- CaGa2P2 [P63/mmc], (11-20) surface, 7.7 Å film: GGA-PBEsol ionization potential (IP) 3.7 eV
- Bi3SbTe6 [P1], P substituting for Te (site 1 of 6), 1 in 18: r²SCAN+rVV10 (remark: doubtful: it includes the strain energy of another functional's geometry) energy of substitution 1.4 eV
- orthorhombic calcium lead fluoride Ca3PbF8 [Cmmm, No. 65], S atom occupying a F lattice site (S_{F}) (next to 3 Ca, 6 F and 1 Pb), 1 in 16: GGA-PBE net spin magnetization integrated over the cell 1 μ_B, largest atomic spin magnetic moment 0.428 μ_B
- LiCH3S3 [Pna21], neutral H vacancy (site 3 of 3), 64-atom cell: HSE03 computed largest eigenvalue gap in the neighborhood of the Fermi level 1.817 eV, computed energy gap between occupied and unoccupied states 1.389 eV, net spin magnetization integrated over the cell 1 μ_B, largest atomic spin magnetic moment 0.292 μ_B
- PtNiGeSi, (110)-oriented slab, about 7 Å thick ({110} on the underlying tetragonal axes), with V for the outermost Ge: GGA-PBEsol mean NN distance 2.358 Å, vertical distance between the top and bottom atoms 4.812 Å, separation between a replacement atom and the closest atom in the rest of the thin film 2.329 Å
- 2H-TaS2 [P63/mmc], sheet, 1 layer: PBE+D3(BJ) cleavage energy 0.5 J/m^2
- ZrSnS2Se2 [P2/m], sheet, 3 layers: PBE+D3(BJ) (remark: doubtful) D(E) averaged from about 0.2 eV below to about 0.2 eV above E_F 0.150 states/eV per atom
- Hg4SeTe3 [Cm]: r²SCAN mean atomic volume 34 Å^3/atom
- tetragonal lanthanum rhodium germanide LaRhGe3(100) [I4mm, No. 107], 8.8 Å film: LDA+SOC D(E) averaged from about 0.2 eV below to about 0.2 eV above E_F 0.495 states/eV per atom
- trigonal InBPSb [P3m1, No. 156]: PET-OMat-S+D3(BJ) (machine-learned potential) C44 30.79 GPa, polycrystalline Poisson's ratio ν (Hill average) 0.257, theoretical Vickers hardness (H_v, empirical model) 6.249 GPa, longitudinal sound velocity v_l (polycrystalline) 4.859 km s⁻¹, v_t (polycrystal) 2.778 km s⁻¹, elastic-constant Debye temperature T_D 330.3 K
- GeSi9 [Cm]: optB86b-vdW computed largest eigenvalue gap in the neighborhood of the Fermi level 0.578 eV, computed energy gap between occupied and unoccupied states 0.578 eV
- monoclinic ordered W0.5Mo0.5SSe [Cm, No. 8], two-dimensional (2D) nanosheet, 3 layers: LDA (remark: doubtful) ionization potential (IP) 5.3 eV